Calculated properties

| compound | symmetry | case | method | result |
|---|---|---|---|---|
| Ru2C | Pnnm, No. 58 | - | DFT-LDA | density of states within about 0.4 eV of the Fermi level 0.916 states/eV per atom |
| Pb2HgSnS4 | Pmm2, No. 25 | - | AM05 | density of states within about 0.4 eV of the Fermi level 0.159 states/eV per atom |
| LaScSb | P4/nmm, No. 129 | - | rev-vdW-DF2 | density of states within about 0.4 eV of the Fermi level 1.264 states/eV per atom |
| BaLaZn3In | P3m1 | - | HSE06 hybrid DFT | density of states within about 0.4 eV of the Fermi level 0.582 states/eV per atom; highest zone-centre vibration of the computed cell 163.9 cm⁻¹ |
| Co2FeGa | P4/mmm, No. 123 | - | DFT-LDA | density of states within about 0.4 eV of the Fermi level 0.798 states/eV per atom; spin polarisation near the Fermi level -28.88 %; largest spin moment on one atom 2.581 μB |
| CrHfAs2 | P-3m1, No. 164 | biaxial ε∥ = -1%, (0001) plane | HSE06 hybrid DFT | density of states within about 0.4 eV of the Fermi level 0.319 states/eV per atom; largest spin moment on one atom 3.373 μB; energy relative to the unstrained cell 2.064 meV/atom; mean in-plane stress, positive in tension -1.860 GPa |
| TiTe2 | Fd-3m, No. 227 | - | BLYP | density of states within about 0.4 eV of the Fermi level 0.639 states/eV per atom |
| Sc2NS | R-3m | - | DFT-LDA | density of states within about 0.4 eV of the Fermi level 0.331 states/eV per atom |
| Nb8AsP7 | Cmm2 | +1.6% biaxial strain in the (010) plane | DFT (PBEsol) | density of states within about 0.4 eV of the Fermi level 0.271 states/eV per atom; energy relative to the unstrained cell 7.938 meV/atom; mean in-plane stress, positive in tension 4.820 GPa |
| Zr2CrZn3 | R-3m, No. 166 | - | r2SCAN meta-GGA | density of states within about 0.4 eV of the Fermi level 0.800 states/eV per atom; largest spin moment on one atom 2.978 μB |
| Mg3Pt6CoNi2 | C2/m, No. 12 | - | r2SCAN meta-GGA | density of states within about 0.4 eV of the Fermi level 0.560 states/eV per atom; spin polarisation near the Fermi level -38.75 %; largest spin moment on one atom 2.217 μB |
| AgSO4 | P-1 | +3% biaxial strain in the (010) plane, other dimensions held | r2SCAN meta-GGA | density of states within about 0.4 eV of the Fermi level 0.314 states/eV per atom; energy relative to the unstrained cell 4.510 meV/atom; mean in-plane stress, positive in tension 1.622 GPa |